Calculated properties

When the breaking of the Ge-Si bond in a cluster model of SiGe, GeF₃-SiH₃, on reaction with HF in the aqueous phase (3 further explicit waters, etchant at 1 mol/L, associative path) is calculated with ωB97M-V/SMD//B3LYP-D4 (remark: this method missed its lab check; ωB97M-V's barriers for Ge and SiGe are far above those from measured etch rates), the gas-phase electronic contribution to the activation free energy at 25 °C is 214.2 kJ mol⁻¹, the implicit solvation term in ΔG‡ (25 °C) is -90.4 kJ mol⁻¹, the zero-point vibrational energy (ZPVE) contribution to the Gibbs energy of activation at 25 °C is 1.4 kJ mol⁻¹, the thermal enthalpy contribution to ΔG‡ at 25 °C is -1.8 kJ mol⁻¹ and the entropic barrier −TΔS‡ at 25 °C is 57.2 kJ mol⁻¹.
When gaseous GeBr (name: bromogermylidyne radical) is calculated with ωB97M-V//ωB97X-D3(BJ), the Ge 4p component of the MO hosting the attached electron after geometry relaxation of the anion is 92 %, the Br 4p component of the MO hosting the attached electron after geometry relaxation of the anion is 7 % and the excess-electron orbital RMS radius (optimised anion) is 2.0 Å.
When a Ga atom (bonded to 4 O; 3.55 Å from the defect) at interstitial H (charge -1; as H on metal; nearest metals In at 1.7 Å, Zn at 2.8 Å, Ga at 3.6 Å and Ga at 3.8 Å) in low-density a-InGaZnO₄ (ρ = 4.75 g/cm³) is calculated with HSE06 on r²SCAN geometries (remark: such values missed their lab check; a learned potential made the glass; usually not the lowest form at this charge), the C_Q(⁷¹Ga) is 25.1 MHz.
When the point defect Mo(Si) in 3C-SiC (with the pure elements as reservoirs) is calculated with hybrid DFT (HSE06) (remark: a hybrid suits this metal reservoir poorly; not checked against measurements), the ΔHf (EF = E_VBM + Eg/2) is 3.76 eV, the ground-state defect charge for EF − EV = Eg/2 is 1 e, the energy of formation for net charge +2 with the electron chemical potential at the VBM is 2.00 eV, the energy of formation for net charge +1 with the electron chemical potential at the VBM is 2.64 eV and the energy of formation for net charge 0 with the electron chemical potential at the VBM is 3.92 eV.
We ran r²SCAN+rVV10 on the reaction Si-O + H2 → Si-H + H-O of one molecule with one Si-O bond in organosilicate glass (SiCOH) with CH3/Si = 1 (Si₂₂C₂₂O₃₃H₆₆ model) (at one 1.64 Å bond picked as typical, with the attacked Si bonded to 2 O and 2 C, and the leaving O to 2 Si at an angle of 149° to the bond) (remark: the glass is a bond-switching model) and found that its zero-point contribution to the precursor-state energy (referenced to the gas-phase molecule and pristine glass) is 0.06 eV, its ZPE(TS) − ZPE(free gas) − ZPE(empty glass) is 0.10 eV and its zero-point energy correction to the reaction energy (relative to the free gas and the empty glass) is 0.24 eV.
When B on Zn's site in wurtzite ZnO (P63mc) (charge +1, no free-carrier scattering, 1e20 defects/cm³) is calculated with PBEsol (partly with r²SCAN force constants) + T-matrix and Boltzmann transport (remark: the same calculation in r2SCAN missed its lab check on dopants that give free carriers; the defect's scattering is probably a little low), the κ_lat perpendicular to c at 300 K is 33.4 W/m·K and the lattice contribution to the thermal conductivity in the c direction at 300 K is 37.1 W/m·K.
We ran harmonic transition-state theory on RPBE//rev-vdW-DF2 on the reaction Co(acac)2* → Co(CH3C(O)CHC(CH2)O)(acac)* + H* on Si-terminated CoSi2(111) (acac: acetylacetonate) (remark: the reactant is unbound in this method, so this means little) and found that its log10 of the forward rate constant in s⁻¹ at 200 °C is 11.6, its log10 of the forward rate constant in s⁻¹ at 300 °C is 12.1 and its log10 of the forward rate constant in s⁻¹ at 400 °C is 12.4.
When the band of the Ru-C stretch of CH bonded to two C and Ru (one mode per cell) at the reacting site after the step O-H* + RuCp2 → O-Ru(C5H5)* + CpH on α-cristobalite SiO2(101) with 4.9 single silanols per nm² (1.6 nm² cell) is calculated with r²SCAN+rVV10 (remark: the product may have lower forms), the ⟨d⟩ of the stretching bonds is 2.085 Å and the longitudinal Cartesian force constant between the bonded atoms is 9.7 eV/Å².